DFT results

mBJ gives W4Se7S (space group #8) (biaxially strained by -3% in the (001) plane) a mean electron effective mass of 0.46 electron masses.

MS2 gives a nanosheet of Mo4Se7S (biaxially strained in plane by +2%) a mean electron effective mass of 0.46 electron masses.

r²SCAN predicts that KTlBr2 (potassium thallium bromide) (space group #164) has a mean electron effective mass of 0.41 electron masses.

GGA-PBEsol predicts that TlGeI3 (space group P21/m) has a mean electron effective mass of 0.38 electron masses.

GGA-PBE predicts that BiZrBaNaO6 (space group #129) (uniaxial [110] strain of -1%) has a mean electron effective mass of 0.38 electron masses.

WC gives Mg4Se3Te (space group #156) a mean electron effective mass of 0.19 electron masses.

GGA-PBE predicts that WPb3O5BrCl (space group #63) has a mean electron effective mass of 1.70 electron masses.

DFT-LDA predicts that LiYTe2 (lithium yttrium telluride) (space group #166) has a mean electron effective mass of 0.34 electron masses.

GGA-PBEsol gives LiBiTi2O6 (lithium bismuth titanium oxide) (space group #146) (biaxially strained by +1% in the (0001) plane) (remark: doubtful) a mean electron effective mass of 0.90 electron masses.

GGA-PBEsol predicts that BaSrBi4O12 (barium strontium bismuth oxide) (space group #10) has a mean electron effective mass of 0.40 electron masses.

GGA-PBE predicts that Cd2STe (space group #8) has a mean electron effective mass of 0.07 electron masses.

As measured, unstrained ZnS (phase not stated) has an electron mass of 0.28 m_e (300 K). GGA-PBEsol predicts that 15R-ZnS (space group R3m) (-1.2% uniaxial strain along [11-20]) has a mean electron effective mass of 0.17 electron masses.